Computed values

r2SCAN+rVV10 predicts that the (10-10) surface of ZrNi2Be3 [P6/mmm] has a surface energy of 2.61 J m⁻².
r²SCAN gives Mo2N [I41/amd] a calculated density of 9.53 g/cm3, a cohesive energy Ec of 5.67 eV atom⁻¹ and a density of states at the Fermi level of 0.68 per eV per atom. When Mo2N (I41/amd) is measured, the density is 9.3 g/cm³ (β, tetragonal).
Boltzmann equation in the hybrid HSE06 predicts that HfSi2O3N2 [Pbam] (temperature: 300, grain: 20) has a direction-averaged lattice thermal conductivity κ_lat at 300 K from the HSE06 phonon BTE of 29.03 W m⁻¹ K⁻¹, a smallest eigenvalue of κ_lat (HSE06, phonon BTE, T = 300 K) of 16.82 W m⁻¹ K⁻¹, a κL,max/κL,min at 300 K (HSE06, BTE) of 3.03, a mean ratio of phonon linewidth to phonon frequency at 300 K from the Boltzmann equation with HSE06 force constants of 0.84 %, an off-diagonal fraction κOD/κL at 300 K from phonon Boltzmann transport at the HSE06 level of 0.82 % and an orientation-averaged phonon thermal conductivity at 300 K for a crystallite size of 20 nm, calculated with the HSE06 hybrid functional of 7.6 W m⁻¹ K⁻¹.
r²SCAN predicts that Ga4ZnAs4S [R3m] has a formation energy from the elements of -0.54 eV atom⁻¹.
r²SCAN predicts that the (100) surface of LiAg11Au4 [I4/mmm] has a surface energy of 1.01 J m⁻².
r2SCAN+rVV10 gives AlBe2CuTe4 [I-42m] (temperature: 300) a lattice contribution to the thermal conductivity at 300 K, maximized over direction (Boltzmann equation, r2SCAN functional) of 19.37 W m⁻¹ K⁻¹, an isotopically pure average lattice thermal conductivity at 300 K (r2SCAN, BTE) of 20.10 W m⁻¹ K⁻¹, a four-phonon contribution to the total scattering rate of heat-carrying phonons at 300 K (BTE, r2SCAN) of 11.0 %, a phonon mean free path at 50% cumulative lattice thermal conductivity at 300 K (BTE, r2SCAN) of 174.1 nm, a BTE-calculated LTC along the a axis at 300 K using r2SCAN of 19.37 W m⁻¹ K⁻¹ and a κL along b at 300 K (r2SCAN, phonon BTE) of 19.37 W m⁻¹ K⁻¹.
r2SCAN+U predicts that K2Cu3(SeO3)4 [C2/m] has a formation energy from the elements of -1.12 eV atom⁻¹.
DD-r2SCANH with spin-orbit coupling predicts that Zn2MgP2 [P-3m1] has a computed band gap of 1.37 eV.
r²SCAN gives the (111) surface of Th2Ge2NbN7 [P-421m] (remark: may be polar) a surface energy of 1.50 J m⁻².
r²SCAN predicts that metaboric acid [P21] (remark: without LO-TO splitting) has a highest Γ-point phonon frequency of 3184 cm⁻¹.
r2SCAN+rVV10 gives Cu3LiK6Si2As6 [R32] a formation energy from the elements of -0.47 eV atom⁻¹.
r²SCAN gives ordered Mg0.2Cd0.05Zn0.75Cu [R-3m] a formation energy from the elements of -0.07 eV atom⁻¹.
r2SCAN+rVV10 gives W3O13P2 [P-62m] a net magnetization of 0.00 μB/atom.
r²SCAN gives TaPbO3F [P21/c] a calculated density of 8.37 g/cm3, an energy relative to competing phases of 53 meV atom⁻¹ and a cohesive energy Ec of 6.00 eV atom⁻¹.
r2SCAN, of the electrons alone, at long wavelengths predicts that TiGa2O5 [Pnma] has a double refraction of 0.290 and a refractive index (RI) of 2.079.
r²SCAN predicts that VTi2B3 [Cmcm] has a net magnetization of 0.00 μB/atom.